Computed values

Crystal & Symmetry & Case & Functional & Result \\
\hline
orthorhombic-I hafnia & Pbca, orthorhombic & O$_{i}$ & r2SCAN with HSE06 band edges & number of unpaired electrons in the +2 charge state 0.00; number of unpaired electrons in the +1 charge state 1; number of unpaired electrons in the 0 charge state 0.00; number of unpaired electrons in the -2 charge state 0.00 \\
fergusonite lutetium niobate & C2/c, monoclinic & N$_{O}$, at (0.25, 0.03, 0.79), Wyckoff 8f & r2SCAN with HSE06 band edges & number of unpaired electrons in the +3 charge state 0.00; number of unpaired electrons in the +2 charge state 1; number of unpaired electrons in the +1 charge state 0.00; number of unpaired electrons in the -1 charge state 0.00 \\
Sr$_{5}$Al$_{2}$As$_{6}$(0 4 1) surface & Pbam, orthorhombic & Al-terminated, with As beneath & r2SCAN+rVV10 & Al surface-atom displacement along the outward normal, referenced to the slab center -0.53 angstrom \\
12R-K$_{2}$LiAlF$_{6}$(0001) surface & - & terminated by a half layer of Li, with KF$_{3}$ beneath, from the bulk band edges & HSE06 & conduction band minimum below the vacuum level -2.19 eV \\
In$_{2}$Te$_{2}$Se & Cc, monoclinic & Te$_{i}$ & r2SCAN+rVV10 with HSE06 band edges & trap level E$_{t}$ − E$_{v}$ (2+/+) 0.30 eV; trap depth E$_{c}$ − E$_{t}$ (2+/+) 1.39 eV; trap level E$_{t}$ − E$_{v}$ (+/0) 0.73 eV; trap depth E$_{c}$ − E$_{t}$ (+/0) 0.96 eV \\
Ni0.938Ge0.062O & Fm-3m & random alloy & r2SCAN+U & mean abs. μ$_{spin}$ in Ni spheres 1.65 μB \\
Cu$_{2}$AlSe$_{2}$S(1 1 0) surface & Cc, monoclinic & Cu-terminated, with Se beneath and, on the other side, Se-terminated, with Al and Se beneath & r²SCAN & surface energy γ̄ (mean of top and bottom surfaces) 0.55 J/m²; directionally averaged mean tensile surface stress f 0.3 N/m \\
AgCuIn$_{2}$S$_{4}$(1 0 1) surface & I$\bar{4}$, tetragonal & S-terminated, with In beneath, from the bulk band edges & r²SCAN & IP 5.58 eV \\
BiIn$_{2}$S$_{4}$(1 0 1) surface & Imma, orthorhombic & terminated by a half layer of In, with In and 4 S beneath & r2SCAN+rVV10 & surface energy σ 0.28 J/m² \\
CuCr2O4 & I41/amd & (110) surface, ending in 2 O over 2 Cr, from the bulk band edges & HSE06 & IP 6.24 eV \\
ABW-type LiZnPO$_{4}$·H$_{2}$O(1 0 0) surface & - & terminated by H (out of H2O), with OH (out of H2O), O, Zn and PO beneath, from the bulk band edges & HSE06 & IP 8.21 eV \\
Fe0.75Ga1.25O3 & R-3c & random alloy & HSE06 & calculated energy gap 3.54 eV \\